First-principles data

formula & symmetry & system & theory & remark & result \\
\hline
a-Si$_{4}$O$_{5}$N$_{2}$ & - & one HCl molecule, at one supercell's bottleneck, ringed by 8 Si, 4 N and 4 O atoms and centred 1.86 Å from the nearest atom of the empty host, with a closest H–O contact of 2.03 Å & rev-vdW-DF2 on r²SCAN+rVV10 geometries & not checked against measurements; a learned potential made the glass; for the intact gas, which may also react with the glass & percolation barrier for permeation through the glass, measured from the free gas 3.03 eV; E$_{a}$ for diffusion (highest transition state on the easiest route through the glass vs. the most stable site) 3.24 eV \\
second transition state in the aqueous cleavage of the Si-O bond of Si(OH)3-OH by HF with H3O⁺ & - & 3 further explicit waters, etchant at 1 mol/L, its parts already together, associative path; at this point: Si-O breaks & ωB97M-V/SMD//B3LYP-D4 & - & Si-O Wiberg bond order (bond to the leaving group) 0.23; intrinsic atomic orbital partial charge on the central silicon atom 1.96 e; IAO charge q(O) of the leaving atom -0.73 e \\
amorphous oxide with a metal composition of In:Ga:Zn = 1:1:2 & - & In atom (bonded to 5 O at 2.05 to 2.26 Å), undefected host, quenched structure no. 6 & LAK on r²SCAN geometries & such values missed their lab check, which had only other elements; a learned potential made the glass & QCC C_Q for In-115 -184 MHz \\
sapphire (Al$_{2}$O$_{3}$) & - & C at an interstitial site, total magnetic moment 0 μB for q = +4 and 1 μB for q = +3, metastable configuration at q = +3 & DD-r²SCAN + one-dimensional multiphonon theory with HSE06 coupling & the same atoms are lower as another defect; an unsure charge correction; from an extrapolated curve; near or past the s-wave limit, so it only shows fast capture; such values missed their lab check badly, and real capture can be far faster & direct multiphonon electron capture cross-section at 300 K, charge state +4 8.7e-14 cm² \\
gas-phase reaction Co(SiH3)(CO)4 → Co(SiH3)(CO)3 + CO & - & - & ωB97M(2)//PBE0-D3(BJ) & this method missed its lab check & DH_298 (bond dissociation enthalpy) 166.7 kJ/mol \\
methylated amorphous SiO$_{2}$ as a model for SiOCH, with 2.8 Si–CH$_{3}$ nm⁻² and 1.4 OH nm⁻² & - & inhibitor layer of pivalic acid (bound by tBuCOOH + OH* → C5H9O2* + H2O), simulation cell cross-section 1.45 nm² & optB88-vdW//r²SCAN+rVV10 & r2SCAN+rVV10 missed its lab check on layers' densities and losses; another form might fill its gaps; one patch of a glass that a learned potential made; the slab may have a lower form; this layer may not form & number of molecules per unit area at saturation (until sites run out or further molecules gain over 0.6 eV less than the first) 1.4 molecules per nm² \\
amorphous HfO2 with 6.7 OH per nm² & - & reaction O-H* + Ru(EtCp)2 → O-Ru(EtCp)* + EtCpH (Ru(EtCp)2 = bis(ethylcyclopentadienyl)ruthenium) at a full inhibitor layer of acetylacetone (enol) (bound by Hacac + OH* → C5H7O2* + H2O; 3.3 per nm²), 1.19 nm² cell, gas at 10 Pa & transition-state theory on HSE06-D3(BJ)//r²SCAN+rVV10 & not checked against measurements; a higher saddle may lie on the way; a surface atom is drawn up, over an unknown barrier; an unconfirmed saddle; crowded by its periodic images; one patch of a glass that a learned potential made; with estimated vibrations & Arrhenius E$_{a}$ of the reaction from the adsorbed state at 250 °C 4.66 eV; log k (base 10, k in s⁻¹) for the surface reaction from the adsorbed state at 250 °C -32.4 \\
bare Mo(110) & - & MoCl5 adsorbed on a full inhibitor layer of trimethylamine (bound by NMe3 → C3H8N* + ½ H2; 3.3 per nm²), less one molecule per cell,, 1.54 nm² cell & rev-vdW-DF2//r²SCAN+rVV10 & not checked against measurements & E$_{ads}$ of the molecule (negative = bound) -5.29 eV \\
gas-phase formation of CH$_{3}$Si(CH$_{3}$)$_{2}$SiH$_{3}$ and HCl from SiCl(CH$_{3}$)$_{3}$ and SiH$_{4}$ by silylation & - & - & r²SCAN-D4//ωB97X-D3(BJ) & not checked against measurements & 298 K activation enthalpy for the singlet channel measured from the separated-reactant asymptote 227.3 kJ/mol \\
adsorbed NH$_{3}$ on the (110) surface of tungsten & - & cell cross-section 1.14 nm^2 & r²SCAN+rVV10//rev-vdW-DF2 & - & E$_{ads}$ per adsorbate at 0.9 nm⁻² (average, negative = bound) -1.33 eV; E$_{ads}$ per adsorbate at 3.5 nm⁻² (average, negative = bound) -1.16 eV; E$_{ads}$ per adsorbate at 5.3 nm⁻² (average, negative = bound) -0.97 eV; E$_{ads}$ per adsorbate at 7.0 nm⁻² (average, negative = bound) -0.83 eV \\
F$_{2}$ on unpassivated InP(110) & - & coverage 0.68 per nm², reacted: split into F (on P) and F (on In), 1 F-F bond opened & r²SCAN+rVV10 & - & total Bader charge of the atoms originally in the adsorbate -1.57 e; change in vacuum level on adsorption 0.39 eV \\
gaseous SiHEt3 & - & name: triethylsilane & binary-encounter-Bethe (BEB) theory on Hartree-Fock orbitals with an ωB97M-V threshold & not checked against measurements & σ$_{ion}$ (total, electron impact, 10 eV) 0.0284 Å²; σ$_{ion}$ (total, electron impact, 12 eV) 0.636 Å²; σ$_{ion}$ (total, electron impact, 15 eV) 2.37 Å²; σ$_{ion}$ (total, electron impact, 20 eV) 7.03 Å²; σ$_{ion}$ (total, electron impact, 30 eV) 13.8 Å²; σ$_{ion}$ (total, electron impact, 50 eV) 19.3 Å² \\
S substituting for Co at the Σ5 (310)[001] symmetric tilt grain boundary in fluorite CoSi2 & - & segregant areal density 1.12 nm^-2 & r2SCAN meta-GGA & a lower structure may exist; a lower, rearranged form isn't counted & minimum S-Si distance 2.26 Å; minimum S-Co distance 2.28 Å; Q$_{Bader}$ of solute S -1.13 e; additional expansion perpendicular to the boundary plane vs. the clean boundary 0.02 Å \\
GaN & - & Al at an interstitial site, ground-state configuration along the migration path & HSE06 hybrid DFT & a rival form or path lies close; not checked against measurements & V$_{rel}$ (q = +1, E$_{F}$ = VBM) 17.6 Å3; defect relaxation volume in charge state +1 at E$_{F}$ = E$_{CBM}$ 23.7 Å3 \\
3C-SiC & - & In dopant on a C site, net charge: +2, number of unpaired electrons: 3 & r²SCAN + T-matrix & not checked against measurements; the defect's scattering is probably a little low; a weak resonance can come from the cell's size; leaves out scattering by the defect's spin or reorientation & phonon-scattering resonance frequency f$_{res}$ 3.0 THz \\
SnMg$_{3}$ & P6$_{3}$/mmc, No. 194 & cell and coordinates from the r²SCAN meta-GGA & r²SCAN + spin-orbit coupling & - & G/A (ballistic) across (0001) 0.718 ×10¹⁵ S/m²; G/A (ballistic) across (10-10) 0.603 ×10¹⁵ S/m²; G/A (ballistic) across (11-20) 0.611 ×10¹⁵ S/m²; G/A (ballistic) across (10-11) 0.675 ×10¹⁵ S/m² \\
hydrogen interstitial defect in a-In-Zn-O, In/Zn = 1/2 & - & 156-atom cell, configuration 6, Fermi energy at the conduction band edge, ½H$_{2}$ reference & HSE06 hybrid DFT & a learned potential made the glass; the activation energy is too high, to judge by measurements & E$_{form}$,min + E$_{mig}$ (long-range), charge +1 0.18 eV \\
a-Si$_{3}$N$_{4}$ slab terminated by NH$_{2}$ (4.3 nm⁻²) and NH (4.3 nm⁻²) & - & reaction Ru(tmm)(CO)3 → Ru(tmm)(CO)2* + CO (Ru(tmm)(CO)3 = tricarbonyl(trimethylenemethane)ruthenium) at a full inhibitor layer of CF3COOH (bound by CF3COOH + NH2* → C2O2F3* + NH3; 3.4 per nm²), less one molecule per cell,, simulation cell cross-section 1.16 nm² & rev-vdW-DF2//r²SCAN+rVV10 & not checked against measurements; an unconfirmed saddle; its edge-sharing tetrahedra may be unusually reactive; one patch of a glass that a learned potential made; the slab has a lower form & saddle-point energy relative to the isolated reactants 1.31 eV; reaction barrier from the adsorbed state 1.91 eV; ΔE‡ shift of the TS level by the inhibitor (inhibited − uninhibited, best site on each) 0.33 eV \\
hcp-Ru STGB (10-11)[1-210] with W solute & - & solute coverage of one atom per 0.66 nm² & r2SCAN meta-GGA & only its sign was checked against measurements & Rice-Wang embrittlement energy per solute atom, signed negative for embrittlers and positive for cohesion enhancers, solute not redistributed after cleavage 0.51 eV; change in the Griffith work of interfacial separation due to the solute (solute left at the site where cleavage finds it) 0.12 J m⁻² \\
CoAl & Pm-3m & interstitial O, most stable site, O next to 2 Co and 4 Al, O taken from O2 gas & RPBE on rescaled r²SCAN geometries & not checked against measurements; run without spin, though r2SCAN would give the crystal moments & solution energy E$_{sol}$ excluding zero-point energy 0.38 eV; energy of dissolution (r2SCAN ZPVE included) 0.41 eV \\
Co & P63/mmc & cleavage through a sheet of Ag on Co sites in the (0001) plane, 4.78 Ag per nm² or 1 per 4 primitive cells of the plane, neutral cell, cut between atomic planes 1.98 Å apart & r²SCAN on rescaled PBEsol geometries & the same calculation in PBEsol missed its lab check & relaxed ΔW$_{sep}$ per Ag atom (bulk-to-surface E$_{seg}$, negative if embrittling) -1.33 eV; change in relaxed work of separation ΔW$_{sep}$/W$_{sep}$,0 relative to the pure crystal -23.0 % \\
non-crystalline In-Ga oxide of metal composition In:Ga = 1:1 & - & O atom (of a hydroxyl; neighbours Ga at 1.86 Å (which has 4 O), In at 2.14 Å (5 O); H at 1.038 Å; 1.04 Å from the defect) at interstitial H (charge +1; as a hydroxyl; nearest metals Ga at 2.4 Å, In at 2.7 Å, Ga at 2.8 Å, In at 2.9 Å and In at 3.1 Å), broadening width 1 eV, energies corrected to reproduce the experimental peak in ZnO & r²SCAN with a full core hole & not checked against measurements; a learned potential made the glass; includes a lasting rearrangement of the glass & σ$_{peak}$ (O K-edge absorption, 1st of 4 peaks) 0.65 Mb; O K-edge absorption cross section at the 2nd of 4 peaks 0.86 Mb; O K-edge XANES peak cross-section (peak 3 of 4) 1.51 Mb; cross section at the 4th of 4 maxima in the O K-edge XANES 0.57 Mb \\
bare RuAl(110) & - & C atom (bonded to H, 2 C and Ru, and to Ru of the surface; one of 2 alike) of intact adsorbed RuCp2, coverage 1.00 per nm² & r²SCAN+rVV10 & at best metastable, as a reacted form is lower & interatomic distance between bonded C and H atoms 1.11 Å; lower end of the C–C bond-length range 1.43 Å; longest C–C bond 1.45 Å; interatomic distance between bonded C and Ru atoms 2.18 Å; distance from adsorbate C to the bonded surface Ru atom 2.46 Å; height relative to the topmost heavy atom of the surface before adsorption 2.4 Å \\
Si & - & B at an interstitial site, charge 0, spin 1/2, about Cs symmetry, nucleus: B with 4 Si at 1.98 to 2.14 Å, part of the defect and with the most spin & DD-PBE0 on HSE06 geometries & this charge is never the stable one & isotropic component of the boron-11 hyperfine interaction 29.6 MHz; A$_{dip}$(¹¹B) (A∥ = A$_{iso}$ + 2A_dip) 19.3 MHz; ¹¹B quadrupolar coupling constant C$_{Q}$ -1.23 MHz; ∫(ρ↑ − ρ↓) dV over the atom's Voronoi cell 0.322 electrons \\
anatase TiO$_{2}$ (001) (bulk I41/amd, free-standing slab, 10 cation layers) & - & no adsorbates & r²SCAN+rVV10 & not checked against measurements & mean interplanar spacing of cation planes 1 and 2 over both film surfaces, indexed from each surface inwards 2.315 Å; mean interplanar spacing of cation planes 2 and 3 over both film surfaces, indexed from each surface inwards 2.389 Å; mean interplanar spacing of cation planes 3 and 4 over both film surfaces, indexed from each surface inwards 2.380 Å; mean interplanar spacing of cation planes 4 and 5 over both film surfaces, indexed from each surface inwards 2.378 Å; mean interplanar spacing of cation planes 5 and 6 over both film surfaces, indexed from each surface inwards 2.380 Å \\
the gas-phase dissociative electron attachment e⁻ + Mo(CO)2(NH3) → Mo(CO)(NH3)⁻ + CO & - & - & ωB97M-V//ωB97X-D3(BJ) & not checked against measurements; a ground state's spin is unsure; spin-contaminated & thermodynamic energy threshold E$_{thr}$ at 0 K 1.14 eV \\
monoclinic Ga$_{2}$O$_{3}$ & - & Ga vacancy, 4-fold O-coordinated Ga site, mean distance 1.84 Å, total magnetic moment 3 μB for q = +2 and 2 μB for q = +1 & DD-r²SCAN & the same atoms are lower as another defect; the spin is unsure; such values missed their lab check & emission linewidth at 0 K for electron capture by the +2 charge state 0.64 eV \\
solid Ru(C6H5O)(C5H5) (C6H5O has SMILES [O-]C=C1C=CC=C1) & - & molecular crystal, space group P212121, 4 formula units per primitive cell, hypothetical packing copied from the Fe analogue & rev-vdW-DF2 & this method missed its lab check on differences between like compounds & vibrational zero-point energy of the vapour relative to the solid -4.4 kJ/mol \\
gas-phase ion-pair formation e⁻ + Si(iPr)F3 → SiF3⁻ + iPr⁺ + e⁻ & - & - & ωB97M-V//ωB97X-D3(BJ) & not checked against measurements & thermodynamic energy threshold E$_{thr}$ at 0 K 8.76 eV \\
single Al atom on S-deficient freestanding monolayer 1H-WS$_{2}$, two neighbouring S atoms removed from the top surface & - & - & rev-vdW-DF2 on r²SCAN+rVV10 geometries & the same calculation in r2SCAN+rVV10 missed its lab check & E$_{sheet}$ + E$_{free}$ atom − E$_{sheet}$+atom at the most stable site 2.25 eV; E$_{TS}$ − E$_{free}$ atom for penetration through the sheet 0.97 eV; energy at the most stable site relative to an adatom on the pristine sheet -1.21 eV; ΔE$_{TS}$ for passing through the sheet (ref. adatom on pristine sheet) 2.01 eV \\
amorphous oxide with a metal composition of In:Ga:Zn = 3:2:1 & - & In atom (bonded to 6 O; to 5 O without the defect; 2.45 Å from the defect) at interstitial H (charge +1; as a hydroxyl; nearest metals In at 2.4 Å, In at 2.6 Å, Ga at 2.6 Å, Ga at 2.6 Å and Zn at 2.7 Å) & LAK on r²SCAN geometries & such values missed their lab check, which had only other elements; a learned potential made the glass & QCC C_Q for In-115 -233 MHz \\
non-crystalline Ga-Zn oxide of metal composition Ga:Zn = 2:1 & - & O atom (bonded to 2 Ga and 1 Zn at 1.81 to 2.07 Å), undefected host, quenched structure no. 2 & r2SCAN meta-GGA & such values missed their lab check; a learned potential made the glass & C_Q(¹⁷O) 5.35 MHz; asymmetry parameter of the nuclear quadrupole interaction 0.34 \\